Simulation summary

[r2SCAN meta-GGA] amorphous GaZnO_x (Ga/Zn = 1/1), Ga atom (bonded to 5 O; 3.78 Å from the defect) at an O vacancy with one H 2.2 Å away (charge -1; as H on metal; the missing O was bonded to 1 Ga and 3 Zn; the metals nearest to the vacant site are Zn at 1.5 Å, Zn at 1.9 Å, Zn at 2.1 Å, Ga at 2.3 Å and Ga at 3.4 Å) (remark: such values missed their lab check; a learned potential made the glass; the structure isn't a minimum in HSE06; metals trap two of the electrons): C_Q(⁷¹Ga) = -20.7 MHz, quadrupolar asymmetry parameter ηQ = 0.88
[r2SCAN meta-GGA] amorphous GaZnO_x (Ga/Zn = 5/1), Ga atom (bonded to 5 O; 2.74 Å from the defect) at an O vacancy holding one H (charge +1; as H on metal; the missing O was bonded to 3 Ga; nearest metals Ga at 1.7 Å, Ga at 2.7 Å, Ga at 2.8 Å, Ga at 3.1 Å and Ga at 3.4 Å) (remark: such values missed their lab check; a learned potential made the glass; the sign means little, as η is near 1): C_Q(⁷¹Ga) = 31.4 MHz, quadrupolar asymmetry parameter ηQ = 0.94
[HSE06 on r²SCAN geometries] amorphous Ga2O3, Ga atom (bonded to 6 O; to 5 O without the defect; 2.58 Å from the defect) at interstitial H (charge -1; as a hydroxyl; nearest metals Ga at 2.4 Å, Ga at 2.4 Å, Ga at 2.6 Å, Ga at 2.6 Å and Ga at 2.6 Å) (remark: such values missed their lab check; a learned potential made the glass; metals trap two of the electrons; includes a lasting rearrangement of the glass): C_Q(⁷¹Ga) = 11.2 MHz
[HSE06 on r²SCAN geometries] amorphous GaZnO_x (Ga/Zn = 2/1), Ga atom (bonded to 4 O; 3.66 Å from the defect) at an O vacancy (charge +2; the missing O was bonded to 3 Ga; nearest metals Ga at 2.7 Å, Ga at 2.7 Å, Ga at 3.3 Å, Zn at 3.3 Å and Ga at 3.3 Å) (remark: such values missed their lab check; a learned potential made the glass; the sign means little, as η is near 1): C_Q(⁷¹Ga) = -15.1 MHz